According to r²SCAN+rVV10, Ge4STeSe2 (Pm) has a cell volume per atom of 24.4 Å^3/atom.